Calculated properties

crystal & symmetry & system & functional & remark & result & experiment \\
\hline
HfRh6Ge3P & P-6m2 & - & r2SCAN-L & - & density of states within about 0.4 eV of the Fermi energy 0.473 states/eV per atom & - \\
Ca6Si2SO & C2/m & - & MACE-MPA-0+D3(BJ) (machine-learned potential) & doubtful: the cell and its end members may not have kept one structure & mixing enthalpy with respect to Imma Ca3SiO and Imma Ca3SiS 42.13 meV/atom & - \\
chalcopyrite GaAlAs2(110) & - & 18.0 Å thick film & PET-OMat-S+D3(BJ) (machine-learned potential) & - & γ_surf 0.89 J/m^2 & - \\
Bi2Sb2Ga2Te9 & C2/m & - & DFT-LDA & - & calculated electronic band gap 0.00 eV & - \\
TiV2Sn & P4_2/mmc & - & GGA-PBEsol & - & formation energy per atom -0.16 eV/atom & - \\
H2MnP2O7 & C2/c & Si(P), 1 in every 8 substituted & r2SCAN+rVV10 & - & M_tot per cell 19 Bohr magnetons; maximum local spin moment 4.308 Bohr magnetons & - \\
ZrTi3CrC5 & R3m & - & r2SCAN+rVV10 & - & density of states within about 0.4 eV of the Fermi energy 0.336 states/eV per atom & - \\
Sc6AsS5 & C2/m & - & DFT-LDA & doubtful: it includes the strain energy of another functional's geometry & formation energy per atom -2.01 eV/atom & - \\
Mg4Sc3Ag(110) & P4/mmm & 12.3 Å thick film & GGA-PBEsol & - & vacuum work function 3.81 eV & - \\
PbMn2O6(11-20) & P-31m & 7.4 Å thick film & r²SCAN & not the ground state & net magnetization 0.44 μB per atom & - \\
CrCo3 & P4/mmm & - & PBEsol+DMFT & - & largest long-lived d-shell local moment in the paramagnetic state 0.717 Bohr magnetons; largest equal-time local magnetic moment of any d shell 2.091 Bohr magnetons & - \\
ZnGeN2 & I-42d & neutral O interstitial, 32-atom cell & GW (G0W0@r2SCAN) & - & calculated largest Eg near the Fermi energy 2.757 eV; calculated energy of the lowest unoccupied state relative to the highest occupied state 2.757 eV & undoped ZnGeN2 (Pna21): band gap = 3.4 eV (photoluminescence) \\
Sr2CeO4 & Pbam & (100) surface, 15.2 Å film & r2SCAN+D3(BJ) & - & ionization energy 5.12 eV & - \\
YTaN2O & Pnma & (100) surface, 11.4 Å film & GGA-PBEsol & - & ionization energy 5.56 eV & - \\
Fe2Ge & - & slab model of the (10-10) surface, thickness of about 11 Å, with substitution of the outermost Fe by Co & PBEsol+DMFT & - & largest long-lived d-shell local moment in the paramagnetic state 2.216 Bohr magnetons; largest equal-time local magnetic moment of any d shell 2.530 Bohr magnetons; effective mass enhancement 3.588 & - \\
In2Ga6As5Sb3 & P3m1 & Ge(Sb) (next to 1 Ga and 3 In), 1 in every 9 substituted & PET-MAD-S 1.6 (machine-learned potential) & - & substitution energy 0.34 eV & - \\
Ti3SiO8 & P2/m & Bi(Si), 1 in every 4 substituted & mBEEF & - & M_tot per cell 1 Bohr magnetons; maximum local spin moment 0.233 Bohr magnetons & - \\
Rb4PtAs2(11-20) & R-3m & 14.5 Å thick film & HSE & - & density of states within about 0.2 eV of the Fermi energy 0.630 states/eV per atom & - \\
Hf4SnS3Se7 & P3m1 & In(Hf) (site 2 of 4), 1 in every 12 substituted & r2SCAN+D3(BJ) & - & unit-cell parameter a 3.722 Å; cell parameter along the c axis 30.74 Å; mean dopant–neighbour distance over the 6 closest atoms 2.707 Å; relative change in volume per atom 0.263 % & - \\
RuPtNi2(110) & P4/mmm & 9.3 Å thick film & WC & - & vacuum work function 4.89 eV & - \\
TaNiAgAl & F-43m & Mn(Ni), 1 in every 8 substituted & GGA-PBEsol & - & unit-cell parameter a 6.187 Å; mean dopant–neighbour distance over the 8 closest atoms 2.675 Å; relative change in volume per atom 0.019 % & - \\
Ba6PdN & R-3 & - & GGA-PBEsol & - & density of states within about 0.4 eV of the Fermi energy 1.045 states/eV per atom & - \\
InSb5Se4Te5 & Cm & - & r2SCAN+rVV10 & doubtful & electron band mass 0.17 m_0 & - \\
TaSn4S5Se5 & Cm & two-dimensional crystal, 2-layer slab & r2SCAN+D3(BJ) & - & ⟨dNN⟩ 2.574 Å; vertical height h between the lowest and highest atoms 9.526 Å; average layer spacing d_avg 6.093 Å & - \\